DFT results

At the r²SCAN+rVV10 level, ReTiO4 (space group P2/c) shows a density of 7.95 g/cm³, an energy above competing phases of 96 meV/atom and a cohesive energy of 6.49 eV/atom.
At the r2SCAN meta-GGA level, Ni$_{3}$Be$_{5}$ (space group No. 229) shows a phonon-limited resistivity at 300 K along the best direction in r2SCAN of 9.58 μΩ cm, a ratio of the highest to the lowest resistivity by direction in r2SCAN of 1.00, a phonon-limited resistivity at 77 K by Ziman's formula of 0.93 μΩ cm, a rise of the phonon-limited resistivity with temperature at 300 K in r2SCAN of 0.435 % per K, a Drude lifetime of the electrons at 300 K in r2SCAN of 13.7 fs and a plasma energy in r2SCAN of 6.11 eV.
According to Boltzmann equation in r²SCAN, Mg2FeH6 (space group Fm-3m) (temperature: 300) has a mean lattice thermal conductivity in r2SCAN at 300 K of 7.5 W/(m K), a lattice thermal conductivity in its worst direction at 300 K by the Boltzmann equation in r2SCAN of 7.50 W/(m K), a ratio of the best direction's lattice thermal conductivity to the worst's at 300 K by the Boltzmann equation in r2SCAN of 1.00, a mean width of the phonons, as a share of their frequency, in r2SCAN at 300 K of 6.4 % and a share of the lattice thermal conductivity that is tunnelling between modes at 300 K by the Boltzmann equation in r2SCAN of 7.00 %.
According to r²SCAN+rVV10, ordered Hf$_{1.5}$Zr$_{0.5}$BeGeTe (space group No. 187) has a net magnetic moment of 0.00 μB/atom.
According to r2SCAN meta-GGA, Na3BaTa4O12 (space group Im-3) has a phonon-limited resistivity at 300 K of 29.5 μΩ cm.
At the DFT-LDA level, Pd$_{2}$Zn (space group No. 139) shows a formation energy of -0.46 eV/atom.
At the anisotropic Eliashberg theory in r²SCAN level, ScZr6N8 (space group Fm-3m) shows a superconducting temperature by anisotropic Eliashberg theory in r2SCAN, with any correction for spin-orbit coupling of 1.9 K.
At the r2SCAN meta-GGA level, the (0 0 1) facet of TiZn$_{2}$In (space group No. 123) shows a surface energy of 1.45 J/m2.
At the r2SCAN meta-GGA level, Ti$_{2}$VWC$_{4}$ (space group No. 10) shows a density of 7.98 g/cm³, an energy above competing phases of 60 meV/atom, a cohesive energy of 7.21 eV/atom and a states at Fermi level of 0.40 per eV per atom.
At the r²SCAN+U level, Fe$_{4}$O$_{5}$ (space group No. 63) shows a shear modulus of 69 GPa and a Young's modulus of 186 GPa.
At the r2SCAN meta-GGA level, LiReC (space group No. 216) shows a calculated band gap of 0.00 eV.
According to an optimally tuned hybrid (PBE-based), LaGaN$_{2}$ (space group No. 19) has a tuned share of exact exchange at short range of 14.7 % and a spread of the Wannier function that it's tuned on of 2.41 Å².
According to r2SCAN meta-GGA, the (1 1 0) facet of NbRhGe (space group No. 216) has a surface energy of 2.38 J/m2.
According to HSE06 hybrid DFT, BiMgCdAlTe$_{2}$ (space group No. 44) has a calculated band gap of 0.50 eV.
According to phonons alone in r²SCAN, at 300 K, MgCu$_{2}$Ge (space group No. 62) has a mean free path of electrons at 300 K in r2SCAN of 8.6 nm.
According to r²SCAN+U, FePd$_{15}$O$_{16}$ (space group No. 69) has a shear modulus of 35 GPa and a Young's modulus of 99 GPa.
According to r2SCAN meta-GGA, Nd$_{4}$Ti$_{3}$O$_{12}$ (space group No. 148) has a bulk modulus of 175 GPa.
At the HSE06 hybrid DFT level, CsZnP (space group I4/mmm) shows a net magnetic moment of 0.00 μB/atom.
According to HSE06 hybrid DFT, LuVNi$_{2}$SnGe (space group No. 115) has a density of 8.40 g/cm³.
At the r²SCAN+rVV10 level, the (110) surface of Hg2GeSe4 (space group P-42m) shows a surface energy of 0.40 J/m2.
At the Boltzmann equation in r²SCAN+rVV10 level, ZnMnS$_{2}$ (space group No. 115) (temperature: 300) shows a mean width of the phonons, as a share of their frequency, at 300 K by the Boltzmann equation in r2SCAN of 1.61 % and a share of the lattice thermal conductivity that is tunnelling between modes at 300 K by the Boltzmann equation in r2SCAN of 0.55 %.
According to r2SCAN meta-GGA, Na$_{4}$MgN (space group No. 129) has a density of 1.47 g/cm³, an energy above competing phases of 111 meV/atom, a cohesive energy of 1.96 eV/atom and a states at Fermi level of 0.22 per eV per atom.
At the r2SCAN meta-GGA level, Ra$_{2}$PbTiO$_{6}$ (space group No. 99) shows a shear modulus of 76 GPa and a Young's modulus of 188 GPa.
According to r2SCAN meta-GGA, ZnAl$_{2}$Zr$_{7}$N$_{11}$ (space group No. 6) has a calculated band gap of 0.00 eV.